DFT results

| Crystal | Case | Theory | Remark | Shift of the electron barrier (positive if the effective work function rises) [eV] |
|---|---|---|---|---|
| Al_N in a stack of (010)-oriented m-HfO2 between (001)-oriented TiN electrodes with an O excess of 7.5 nm⁻² | interface 1, electrode-side interfacial plane, coordination 5 Ti, 9.4×10^13 cm^-2 | LAK | one site in one model; the defect moves or rebonds away from this site; includes another atom's leaving its site; includes a wider rearrangement of the stack; only its sign was checked against measurements | -0.27 |
| interstitial O in a stack of orthorhombic Hf0.5Zr0.5O2 between TiN(111) electrodes | 1.4 Å from the outermost atomic plane of the electrode at interface 1, 6.3×10¹³ cm⁻² | LAK | one site in one model; the oxide holds a little charge at the Fermi level; only its sign was checked against measurements | -0.02 |
| interstitial O in a TaN(001)/a-HfO2/TaN(001) stack | depth in electrode 3.3 Å (from interface 1), sheet density 8.0×10¹³ cm⁻² | LAK | one site in one model; includes a wider rearrangement of the stack; only its sign was checked against measurements | 0.05 |
| La-substituted Al site in an a-Al2O3 stack with TiN(001) electrodes on both sides and 5.2 more O per square nanometre | 3.6 Å from the electrode's outer plane at interface 1, in the amorphous Al2O3, at a site bonded to 1 N + 5 O, 8.6×10¹³ per cm² | HSE06 hybrid DFT | one site in one model; the defect moves or rebonds away from this site; includes a wider rearrangement of the stack; only its sign was checked against measurements | -0.97 |
| V_O in an a-SiO2 stack with Ru(0001) electrodes on both sides and 1.1 excess O/nm² | d = 2.0 Å from the electrode's outermost plane, interface 1, 1 Ru + 1 Si coordination, 10.5×10¹³ cm^-2 | r2SCAN meta-GGA | one site in one model; only its sign was checked against measurements | 0.09 |
| H substituting for O in a Pt(111)/monoclinic HfO2(010)/Pt(111) stack | d = 1.7 Å from the electrode's outermost plane, interface 1, 2 Hf + 1 Pt coordination, 9.4×10¹³ cm^-2 | r2SCAN meta-GGA | one site in one model; only its sign was checked against measurements | -0.27 |
| La on Zr's site in a stack of monoclinic ZrO2(010) between TiN(001) electrodes | 2.7 Å from the electrode's outer plane at interface 1, at a site bonded to 1 N + 6 O, 9.2×10¹³ per cm² | LAK | one site in one model; only its sign was checked against measurements | 0.02 |
| O vacancy in a stack of orthorhombic Hf0.5Zr0.5O2 between W(001) electrodes with 6.0 more O per nm² | (2 Hf, 1 Zr)-coordinated site in the orthorhombic Hf0.5Zr0.5O2 film, 3.9 Å off the outer plane of electrode atoms at interface no. 2, 7.5×10¹³ defects per cm² | HSE06 hybrid DFT | one site in one model; includes a wider rearrangement of the stack; only its sign was checked against measurements | 0.02 |
| Hf site occupied by Ti in a stack of amorphous HfO2 between two Ti3AlC(001) contacts | d = 2.2 Å from the electrode's outermost plane, interface 1, 1 Al + 5 O coordination, 7.2×10¹³ cm^-2 | LAK | one site in one model; includes a wider rearrangement of the stack; only its sign was checked against measurements | 0.16 |
| Al-substituted Ta site in an a-Al2O3 stack with TaN(001) electrodes on both sides and 4.8 more O per square nanometre | outermost electrode layer at interface 1, site coordinated by 5 N + 1 O, 8.0×10¹³ cm⁻² | GGA-PBEsol | one site in one model; only its sign was checked against measurements | -0.02 |
| La in place of Si in the a-SiO2 stack between W(110) electrodes, with an added 1.8 O/nm² | distance 3.0 Å to the electrode's outermost atomic plane, interface 1, bonds to 4 O, 8.8×10¹³ cm⁻² | HSE06 hybrid DFT | one site in one model; the defect moves or rebonds away from this site; includes another atom's leaving its site; only its sign was checked against measurements | -0.24 |
| Ti on Hf's site in a stack of amorphous HfO2 and amorphous SiO2 between TiN(001) electrodes with 1.7 more O per nm² | interface 1 (electrode/a-HfO2), 2.1 Å from the electrode's outer plane, site bound to 1 N + 6 O, 8.6×10¹³ /cm² | GGA-PBEsol | one site in one model; includes a wider rearrangement of the stack; only its sign was checked against measurements | -0.03 |
| W vacancy in a stack of amorphous HfO2 between W(110) electrodes with 6.2 more O per nm² | outermost electrode layer at interface 1, site coordinated by 2 O + 6 W, 8.8×10¹³ cm⁻² | GGA-PBEsol | one site in one model; includes a wider rearrangement of the stack; only its sign was checked against measurements | -0.06 |
| interstitial O in the stack Mo(110)/amorphous Al2O3/Mo(110), with 6.2 additional O/nm² | 1.1 Å from the outermost atomic plane of the electrode at interface 2, 8.9×10¹³ cm⁻² | GGA-PBEsol | one site in one model; only its sign was checked against measurements | 0.38 |
| Nb in place of Si in the a-SiO2 stack between Mo(110) electrodes, with an added 1.8 O/nm² | distance 2.6 Å to the electrode's outermost atomic plane, interface 1, bonds to 4 O, 8.9×10¹³ cm⁻² | HSE06 hybrid DFT | one site in one model; includes a wider rearrangement of the stack; only its sign was checked against measurements | 0.19 |
| Ta on Hf's site in a stack of monoclinic HfO2(001) between TaC(001) electrodes | 3.3 Å from the electrode's outer plane at interface 1, in the monoclinic HfO2, at a site bonded to 1 C + 5 O, 7.5×10¹³ per cm² | LAK | one site in one model; the defect moves or rebonds away from this site; includes another atom's leaving its site; includes a wider rearrangement of the stack; another form of the defect shifts it differently; only its sign was checked against measurements | 0.69 |
| vacancy on an O site in a stack of amorphous Ta2O5 with TiN(001) electrodes on both sides | d = 2.1 Å from the electrode's outermost plane, interface 2, 2 Ta + 1 Ti coordination, 8.6×10¹³ cm^-2 | GGA-PBEsol | one site in one model; the oxide holds a little charge at the Fermi level; only its sign was checked against measurements | -0.06 |